## rhombohedral Ba3Ca3Bi2SbH3 (R32), under 4 GPa
PBEsol results
remark: without LO-TO splitting
highest phonon wavenumber at q = 0 (without LO–TO splitting): 1059 cm^-1

## tetragonal ZrAgAl (I4mm)
OFR2 results
average volume per atom: 17.9 A^3/atom

## rhombohedral CdHfO3 (R-3)
HSE06 results
calculated electronic band gap: 4.59 eV

## SnHfSi2O8 (C2/m)
r²SCAN results
average volume per atom: 10.0 A^3/atom

## cubic Na2RuZnC6N6 (Fm-3m)
r²SCAN results
electron band mass: 0.74 m_0

## monoclinic CsAlTe2 (C2)
B3PW91 results
calculated electronic band gap: 3.42 eV

## cubic CaIn3 (Pm-3m)
PBEsol results
lowest optical-branch frequency at the BZ center (negative for an imaginary mode): 77.04 cm^-1
dimensionless electron–phonon coupling λ_el-ph: 0.477
electronic mean free path at T = 300 K: 9.879 nm

## AlGa2PAs2 (I-4m2)
HSE06 results
calculated electronic band gap: 2.12 eV

## monoclinic Rb2KNa3F6 (C2)
HSE06 results
remark: doubtful
hole effective mass m_h* harmonically averaged over directions: 3.942 m_0

## Li2PbGeS4 (I-42m), +2.4% uniaxial strain along [001], other dimensions held
PET-OMAD-S (machine-learned potential) results
energy difference ΔE with respect to the unstrained lattice: 1.666 meV per atom
uniaxial stress (tension positive): 1.066 GPa

## tetragonal AsVO4 (I41/amd)
SevenNet-l3i5 (machine-learned potential) results
remark: without LO-TO splitting
highest phonon wavenumber at q = 0 (without LO–TO splitting): 868 cm^-1

## tetragonal BaAu2ZnGa (I-4m2)
PBEsol results
room-temperature resistivity: 32.3 uOhm cm

## monoclinic Cs3KAu2AsP (Pm), -1% equibiaxial strain in (001)
LDA results
calculated E_g (direct): 0.750 eV

## tetragonal La3Ni2Au (P4/mmm)
BEEF-vdW results
lowest optical-branch frequency at the BZ center (negative for an imaginary mode): 50.87 cm^-1

## rhombohedral CdSiF6 (R-3), under biaxial strain of +2% in the (10-10) plane, other dimensions fixed
HSE06 results
remark: without LO-TO splitting
highest phonon wavenumber at q = 0 (without LO–TO splitting): 706 cm^-1

## hexagonal TaInS2 (P-6m2), -1.2% [0001] uniaxial strain
r²SCAN results
room-temperature resistivity: 49.0 uOhm cm

## monoclinic Mo3TeS2Se3 (Cm)
r²SCAN+SOC results
remark: doubtful: it includes the strain energy of another functional's geometry
heat of formation: -0.74 eV atom⁻¹

## TaPt (P4/nmm), -3% biaxial strain in the (100) plane
PET-OMat-S (machine-learned potential) results
remark: without LO-TO splitting
highest phonon wavenumber at q = 0 (without LO–TO splitting): 186 cm^-1

## monoclinic K2Ag2ThS4 (C2/m)
r²SCAN results
average volume per atom: 25.3 A^3/atom

## hexagonal FrLuTe2 (P63/mmc)
HLE16 results
ε_∞ (isotropic average): 5.017
static refractive index n(0) averaged over directions: 2.240
extraordinary minus ordinary refractive index: -0.201

## Sr2CaPbTe4 (P2/m)
r²SCAN results
static ε_r: 17.3

## Rb2PdSeS (C2/m)
PBEsol results
heat of formation: -0.91 eV atom⁻¹

## hexagonal Sc3Rh3Ge2Si (P-62m)
HSE06 results
calculated electronic band gap: 0.00 eV

## tetragonal NbCu2Al3 (P4/mmm), lattice parameters set to NbPd2Al3 values
HSE06 results
electronic DOS in a window of about ±0.2 eV centered on the Fermi energy: 0.312 states/eV per atom